Simulation summary

Formula  Symmetry  Method  Bulk modulus [GPa]
K2H2Te  #15  r2SCAN  14